Simulation summary

AlMe2(OiPr) adsorbed on fluorinated α-Al2O3(0001), with 15.3 bridging F per nm², not dissociated, surface concentration 0.73E14 cm-2 / r2SCAN+rVV10 (remark: not checked against measurements; counts from the monomer, though the vapour can be largely dimers) / adsorption energy (negative if bound) -0.53 eV
acetone adsorbed on dried amorphous SiO2, with strained, exposed Si and 1.4 free OH per nm², not dissociated, surface concentration 0.69E14 cm-2 / r2SCAN+rVV10 (remark: this method missed its lab check; one small patch, and a learned potential made the glass; the surface is metastable, as it has a lower form; at best metastable, as a reacted form is lower in r2SCAN+rVV10) / adsorption energy (negative if bound) -1.43 eV
C2H4 adsorption complex on clean Ir(111), not dissociated, surface concentration 0.98E14 cm-2 / RPBE (remark: the same calculation in r2SCAN+rVV10 missed its lab check) / adsorption energy (negative if bound) -0.52 eV
Si2H6 on the (110) surface of molybdenum precovered with 2.9 (CH3)3CN species per nm², periodic surface cell of 1.75 square nanometres / RPBE//rev-vdW-DF2 (remark: the same calculation in rev-vdW-DF2 missed its lab check on clean surfaces; it may split as it lands) / adsorption energy E_ads (negative = bound) 0.24 eV
Ru(acac)3 adsorbed on Ru(0001) precovered with 5.7 NH per nm², 1.59 nm² cell, acac: acetylacetonate / r2SCAN+rVV10//rev-vdW-DF2 (remark: the same calculation in rev-vdW-DF2 missed its lab check on clean surfaces) / adsorption energy E_ads (negative = bound) -2.29 eV / adsorption energy penalty vs. the clean surface (positive = weaker binding) 1.51 eV
HNMe2 adsorbed on aminated monoclinic HfO2(001), with 3.8 bridging NH2 and 3.8 bridging OH per nm², not dissociated, surface concentration 0.95E14 cm-2 / RPBE-D3//r2SCAN+rVV10 (remark: not checked against measurements; the surface is metastable, as it has a lower form) / adsorption energy (negative if bound) -0.70 eV
AlMe2Cl adsorbed on Ge(100)-(2×1), with one SH and one H on each dimer, and every SH on the same side of the row, not dissociated, surface concentration 0.78E14 cm-2 / RPBE-D3//r2SCAN+rVV10 (remark: not checked against measurements; counts from the monomer, though the vapour can be largely dimers) / adsorption energy (negative if bound) -0.93 eV
Si2Cl6 at the β-Si3N4(0001) surface with F and NH densities of 6.0 and 6.0 per nm², not dissociated, surface concentration 0.67E14 cm-2 / rev-vdW-DF2//r2SCAN+rVV10 (remark: not checked against measurements) / adsorption energy (negative if bound) -0.48 eV
acetic acid adsorbed on Si(111), with one H on each top Si atom, not dissociated, surface concentration 0.87E14 cm-2 / ωB97M-V//r2SCAN+rVV10 (remark: not checked against measurements; at best metastable, as a reacted form is lower in r2SCAN+rVV10) / adsorption energy (negative if bound) -0.25 eV
Al(N(CH3)2)2(iPr-amd) adsorbed on Al-terminated θ-CuAl2(001), iPr-amd: N,N'-diisopropylacetamidinate / optB88-vdW//rev-vdW-DF2 (remark: the same calculation in rev-vdW-DF2 missed its lab check) / adsorption energy E_ads (negative = bound) -2.35 eV / formation energy ΔE_f with respect to solid aluminum and gaseous CH4, NH3 and H2 5.97 eV
SiMe3Cl adsorbed on a free monolayer of MoS2, with one top S in 16 missing, not dissociated, surface concentration 0.72E14 cm-2 / rev-vdW-DF2//r2SCAN+rVV10 (remark: not checked against measurements) / adsorption energy (negative if bound) -0.42 eV
O3 on unpassivated CoSi2(111), Si-Co-Si trilayer-terminated, not dissociated, surface concentration 0.91E14 cm-2 / rev-vdW-DF2 (remark: not checked against measurements; at best metastable, as a reacted form is lower in r2SCAN+rVV10) / adsorption energy (negative if bound) -3.32 eV
CH3C(O)CHCCH2 on the Sc/Si-terminated ScSi(010) surface (c < a < b setting) / optB88-vdW//rev-vdW-DF2 (remark: the same calculation in rev-vdW-DF2 missed its lab check; the program warned about an electronic state) / adsorption energy E_ads (negative = bound) -3.85 eV / formation energy w.r.t. CH4(g) + H2O(g) + H2(g) 3.30 eV
Mo(NtBu)2(NMe2)2 adsorbed on 4H-SiC(0001), with one OH on each top Si atom, not dissociated, surface concentration 0.56E14 cm-2 / rev-vdW-DF2//r2SCAN+rVV10 (remark: not checked against measurements; an idealized termination) / adsorption energy (negative if bound) -0.71 eV
adsorbed CH3OH on Al/Ni-terminated NiAl(110) / RPBE//rev-vdW-DF2 (remark: the same calculation in rev-vdW-DF2 missed its lab check) / adsorption energy E_ads (negative = bound) -0.21 eV / formation energy w.r.t. CH4(g) + H2O(g) + H2(g) 1.08 eV
SiH4 on fluorinated anatase TiO2(101) (5.2 terminal and 5.2 bridging F per nm²), not dissociated, surface concentration 0.86E14 cm-2 / RPBE-D3//r2SCAN+rVV10 (remark: not checked against measurements) / adsorption energy (negative if bound) -0.20 eV
HNMe2 adsorbed on hydroxylated bixbyite In2O3(111), with 3.4 bridging OH per nm², not dissociated, surface concentration 0.56E14 cm-2 / HSE06-D3//r2SCAN+rVV10 (remark: not checked against measurements) / adsorption energy (negative if bound) -1.34 eV
H2O2 on 2×1-reconstructed Si0.5Ge0.5(100) with both atoms of each dimer capped by one Cl, not dissociated, surface concentration 0.82E14 cm-2 / rev-vdW-DF2//r2SCAN+rVV10 (remark: not checked against measurements; one random arrangement of the alloy; at best metastable, as a reacted form is lower in r2SCAN+rVV10) / adsorption energy (negative if bound) -0.28 eV
NH3 adsorbed at the bare (10-10) facet of GaN, not dissociated, surface concentration 1.01E14 cm-2 / ωB97M-V//r2SCAN+rVV10 (remark: not checked against measurements) / adsorption energy (negative if bound) -1.60 eV
RuCp2 adsorbed on TiN(111), with a full layer of NH in the places of the next N, not dissociated, surface concentration 1.08E14 cm-2 / rev-vdW-DF2 (remark: not checked against measurements; an idealized termination) / adsorption energy (negative if bound) -0.51 eV
Ta(NMe2)5 adsorbed on bare β-Ga2O3(010), coverage 0.73 per nm², intact / rev-vdW-DF2//r2SCAN+rVV10 (remark: not checked against measurements; partly dissociated, with a bond stretched by over 18%; the surface is metastable, as it has a lower form; at best metastable, as a reacted form is lower in r2SCAN+rVV10) / adsorption energy (negative if bound) -2.75 eV
N* on clean Cu2O(111), 0.81/nm² coverage / ωB97M-V//r2SCAN+rVV10 (remark: not checked against measurements; distant slab atoms move, so it may depend on the cell's size; the surface is metastable, as it has a lower form) / adsorption energy (negative if bound) -1.31 eV / binding energy relative to ½ N2 (negative = more stable than ½ N2) 3.70 eV
chd adsorbed on Si-terminated hexagonal MoSi2(10-11), chd: 1,3-cyclohexadiene / RPBE//rev-vdW-DF2 (remark: the same calculation in rev-vdW-DF2 missed its lab check) / adsorption energy E_ads (negative = bound) -0.42 eV / formation energy w.r.t. CH4(g) + H2(g) 6.84 eV